SnGeSb<sub>4</sub>Te<sub>8</sub> [#12], 2D form, 1-layer-thick film by r²SCAN+rVV10 → average nearest-neighbor distance ⟨d<sub>NN</sub>⟩ 3.001 Å, thickness between the outermost atoms 10.98 Å, lattice parameter a 4.285 Å, b 7.441 Å
Ra<sub>2</sub>ScPtO<sub>6</sub> [#225], neutral O vacancy defect, 40 atoms per supercell, pure elements as reference by LDA (remark: doubtful: it includes the strain energy of another functional's geometry) → energy of formation 3.12 eV
stannite CZGS, vanadium-for-Ge substitution, 1/4 substitution by DD-PBE0 → calculated occupied-unoccupied gap 0.953 eV, net μ<sub>spin</sub> per cell 1 μ_B, maximum atom-resolved spin moment 1.140 μ_B
MgV<sub>4</sub>GaC<sub>2</sub> (11-20) [#187], 7.3-Å-thick slab by r²SCAN+D3(BJ)-ATM → WF 3.63 eV
Au2Ag3, (100) film, about 10 Å thick, with Cu for the outermost Ag by HSE06 (remark: doubtful) → WF 4.72 eV
TiPdSi [Pnma], (001) surface, 14.7 Å film by r2SCAN → average nearest-neighbor distance ⟨d<sub>NN</sub>⟩ 2.478 Å, film thickness measured between the outermost atomic centers 13.27 Å, minimum interatomic distance 2.395 Å
InAlCl<sub>6</sub> [#5], 2D form, number of layers: 2 by MACE-MPA-0+D3(BJ) (machine-learned potential) → cleavage energy 0.20 J m⁻²
Zn4SeSTe2 [I-4] by Stillinger-Weber (force field) → average volume per atom 24.9 Å3/atom
thallium oxychloride [#59], 2D form, number of layers: 2 by LDA → ionization potential (IP) 7.61 eV
CrAl [#129] by HSE06 → density of states N(E) averaged over approximately E<sub>F</sub> ± 0.2 eV 0.289 states/eV per atom, average v<sub>F</sub> 5.057 10⁵ m/s
CuZnAs [P63mc], (11-20) surface, 8.2 Å film by HSE06 → calculated electronic band gap 0.80 eV
Pt<sub>4</sub>CuSe<sub>8</sub> [#166], neutral Pt interstitial, cell size N<sub>atoms</sub> = 26 by r²SCAN+SOC → density of states N(E) averaged over approximately E<sub>F</sub> ± 0.4 eV 0.237 states/eV per atom
Ta<sub>2</sub>AuAl (100) [#139], 7.8-Å-thick slab by vdW-DF3-opt1 → WF 4.35 eV
PbCd<sub>4</sub>Te<sub>5</sub> [#44] by PBEsol → average volume per atom 36.4 Å3/atom
Mg<sub>5</sub>PdAg<sub>4</sub> (110) [#123], 9.2-Å-thick slab by rev-vdW-DF2 → density of states N(E) averaged over approximately E<sub>F</sub> ± 0.2 eV 0.426 states/eV per atom
thortveitite (scandium disilicate) by SevenNet-l3i5 (machine-learned potential) → heat of formation -3.16 eV/atom
MgNiSn<sub>2</sub> [#65] by PBEsol → aggregate shear-wave velocity V<sub>S</sub> 2.412 km/s, Debye temperature from elastic constants 290.7 K
BaMg<sub>2</sub>Zn<sub>2</sub>Ge<sub>2</sub> (11-20) [#166], 8.9-Å-thick slab by PBEsol → surface energy γ 0.66 J m⁻²
MgPt<sub>2</sub>Pd<sub>8</sub> [#2], neutral Pd-on-Pt antisite defect, 33 atoms per supercell, pure elements as reference by PBEsol → energy of formation 0.07 eV
PtAg<sub>3</sub>Zn<sub>4</sub> (110) [#123], 4.1-Å-thick slab by PBEsol → surface energy γ 1.20 J m⁻²
SnPtTe<sub>2</sub>S<sub>2</sub> [#2] by LDA → 589 nm reflectivity 51.51 %, refractive index at a wavelength of 589 nm 3.909, extinction coefficient at 589 nm 2.854, refractive index at a wavelength of 193 nm 1.317, extinction coefficient at 193 nm 2.007
YRhPO (101) [#129], 10.5-Å-thick slab by r2SCAN → density of states N(E) averaged over approximately E<sub>F</sub> ± 0.2 eV 0.135 states/eV per atom
Mo<sub>3</sub>N<sub>2</sub> [#166] by HSE12s → density of states N(E) averaged over approximately E<sub>F</sub> ± 0.2 eV 0.429 states/eV per atom
Li<sub>2</sub>BaCd<sub>2</sub>Ge<sub>2</sub> [#166], Pb-for-Ge substitution, 1/8 substitution by PBEsol → density of states N(E) averaged over approximately E<sub>F</sub> ± 0.4 eV 0.279 states/eV per atom
Zn<sub>2</sub>PAt [#122] by PBEsol → Debye temperature from elastic constants 202.8 K
CaLaSe<sub>2</sub> (001) [#141], 8.9-Å-thick slab by r2SCAN (remark: doubtful) → WF 2.19 eV
L12 Pt<sub>3</sub>Sn [#221] by r2SCAN → lattice parameter a 4.025 Å; vs lab value: a = 4.01 Å (L1_2, 298 K)
Cr<sub>2</sub>WMoC<sub>4</sub> [#25], neutral Cr vacancy defect (site 1 of 2), cell size N<sub>atoms</sub> = 32 by HSE06 → density of states N(E) averaged over approximately E<sub>F</sub> ± 0.4 eV 0.226 states/eV per atom
Sn<sub>2</sub>Nb<sub>2</sub>O<sub>7</sub> [#12], Ga-for-Sn substitution, 25% Ga doping by AK13 → net μ<sub>spin</sub> per cell 1 μ_B
MgCu<sub>2</sub>GeSe<sub>4</sub> (100) [#121], 11.4-Å-thick slab by HISS → electron affinity (EA) 5.08 eV
Y<sub>2</sub>RuNi (110) [#225], 4.7-Å-thick slab by HSEsol → density of states N(E) averaged over approximately E<sub>F</sub> ± 0.2 eV 0.525 states/eV per atom
MgZrAl, (10-10) film, about 14 Å thick (on the ordered crystal's own axes), with Ga for the outermost Al by HISS → calculated electronic band gap 0.00 eV